DFT results

According to ωB97X-D3(BJ), the product complex (PC) for NbF5 + HBr → NbBrF4 + HF (protolysis, gas phase) (singlet state) has a d(Nb–F) for the bond broken by the reaction of 2.39 Å, a Mayer bond order (MBO) of the Nb–F bond cleaved during the reaction of 0.24, a d(H–Br) for the bond broken by the reaction of 2.48 Å, a Mayer bond order (MBO) of the H–Br bond cleaved during the reaction of 0.05, a Nb-Br internuclear distance for the bond formed in going from reactants to products of 2.51 Å and a Nb-Br Mayer bond order (bond formed by the reaction) of 0.96.